With PET-MAD-S 1.6 (machine-learned potential), we obtain for CaPb2Zr3O9 [P4mm] a volume of 14.5 A^3/atom.
With r2SCAN, we obtain for TaC [P6_3/mmc] an average DOS within approximately ±0.2 eV of the Fermi level of 0.419 states/eV per atom and an average electron speed at the Fermi level of 6.365 10⁵ m/s.